r²SCAN run on LiCr2AlSi2 in P4mm, no. 99 finished: total magnetic moment per atom = 0.00 μ_B/atom
r2SCAN+U run on VTcO4 in I41md, no. 109 finished: atomic volume = 10.5 Å³/atom
r²SCAN run on Sr3LaWN5 in Pna21 finished: D_calc = 6.02 g/cm3, formation energy ΔEcp relative to the most competing phases = 41 meV/atom, crystal binding energy relative to isolated atoms = 5.33 eV/atom
r²SCAN run on Hf2Mo2N in P4/nmm, no. 129 finished: D_calc = 12.37 g/cm3, formation energy ΔEcp relative to the most competing phases = 40 meV/atom, crystal binding energy relative to isolated atoms = 6.59 eV/atom, DOS at the Fermi level = 0.44 per eV per atom
r²SCAN run on YScZrO5 in P21/c, no. 14 finished: enthalpy of formation = -3.82 eV/atom
r²SCAN run on Sc2HfSi in C2/m finished: enthalpy of formation = -0.47 eV/atom
r2SCAN+rVV10 run on SiSeF8 in P1, no. 1 finished: D_calc = 3.10 g/cm3, formation energy ΔEcp relative to the most competing phases = 17 meV/atom, crystal binding energy relative to isolated atoms = 4.06 eV/atom
r²SCAN run on LiGdHfO4 in P4/nmm, no. 129 finished: enthalpy of formation = -3.39 eV/atom